Calculated properties

[PBEsol on HSE06 geometries] monoclinic hafnium(IV) oxide, H_{i}-Y_{Hf}, charge +1, spin 1/2, about C1 symmetry, nucleus: Y with 7 O at 2.16 to 2.39 Å, part of the defect, 2.39 Å from the atom with the most spin: net spin on the atom (in its Voronoi cell) = -0.003 electrons